Simulation summary

AlHF* → AlH* + F* on the Al-terminated Ni2Al3(10-11) surface by rev-vdW-DF2 → d(Al–F) at the transition state for the bond being cleaved 2.65 angstrom, imaginary frequency of the transition state (magnitude, rigid slab) 68 cm⁻¹, net adsorbate charge at the transition state from Bader analysis -0.55 e, ZPE(TS) − ZPE(reactant state) -0.03 eV
the reaction AlH(CH3)F* → AlH(CH3)* + F* on Al/Ru-terminated RuAl(110) by rev-vdW-DF2 → d(Al–F) at the transition state for the bond being cleaved 2.81 angstrom, imaginary frequency of the transition state (magnitude, rigid slab) 55 cm⁻¹, net adsorbate charge at the transition state from Bader analysis -0.01 e, ZPE(TS) − ZPE(reactant state) -0.03 eV
dissociation of adsorbed Al(CH3)2F into adsorbed Al(CH3)2 and F on Pt(111) by rev-vdW-DF2 (remark: the barrier may be far too high, as the path may not begin at the reactant's lowest pose; a reactant or product has no intact minimum) → d(Al–F) at the transition state for the bond being cleaved 3.02 angstrom, imaginary frequency of the transition state (magnitude, rigid slab) 11 cm⁻¹, net adsorbate charge at the transition state from Bader analysis 0.82 e, ZPE(TS) − ZPE(reactant state) -0.04 eV